First-principles data

ZrTiSn (10-10) (P-62m), 12.9 Å film
functional: HSE
theoretical energy band gap: 0.0 eV